Computed values

## La4SnPSe2 [P2/m, monoclinic]
r2SCAN+rVV10 results
N(EF) including spin-orbit coupling: 0.32 per eV per atom

## La3PtAg2In3 [P-62m]
r2SCAN meta-GGA results
N(EF) including spin-orbit coupling: 0.68 per eV per atom

## FePt2Cd [P4/mmm]
r2SCAN meta-GGA results
N(EF) including spin-orbit coupling: 0.27 per eV per atom

## Ba2Au7Al12 [P-6]
r2SCAN meta-GGA results
N(EF) including spin-orbit coupling: 0.32 per eV per atom

## Ba2Pt4AuGa3 [P-4m2, tetragonal]
r2SCAN meta-GGA results
N(EF) including spin-orbit coupling: 0.43 per eV per atom

## YPd4Au5 [C2/m, monoclinic]
r2SCAN meta-GGA results
N(EF) including spin-orbit coupling: 0.32 per eV per atom

## Hf2In4Ga [P4/mbm, tetragonal]
r2SCAN meta-GGA results
N(EF) including spin-orbit coupling: 0.40 per eV per atom

## Sc2AuGa3 [P3m1, trigonal]
r2SCAN meta-GGA results
N(EF) including spin-orbit coupling: 0.20 per eV per atom

## Ba3Au8Ga3 [C2/m, monoclinic]
r2SCAN meta-GGA results
N(EF) including spin-orbit coupling: 0.48 per eV per atom

## AgIn3Bi2 [Cmcm]
r2SCAN+rVV10 results
N(EF) including spin-orbit coupling: 0.38 per eV per atom

## YCo2SnC [Cmcm]
r2SCAN meta-GGA results
N(EF) including spin-orbit coupling: 0.45 per eV per atom

## RuPt6Zn [P4/mmm, tetragonal]
r2SCAN meta-GGA results
N(EF) including spin-orbit coupling: 0.83 per eV per atom
cohesive energy Ec including the spin-orbit interaction: 4.97 eV per atom

## PuFe2GeC [Cmcm]
r2SCAN meta-GGA results
N(EF) including spin-orbit coupling: 0.86 per eV per atom

## Ir3Sn4 [R-3m, rhombohedral]
r2SCAN meta-GGA results
N(EF) including spin-orbit coupling: 0.42 per eV per atom

## Ru2HfIn [P4/mmm]
r2SCAN meta-GGA results
N(EF) including spin-orbit coupling: 0.58 per eV per atom

## Ti5Al2Sn [I4/mcm, tetragonal]
r2SCAN meta-GGA results
N(EF) including spin-orbit coupling: 0.77 per eV per atom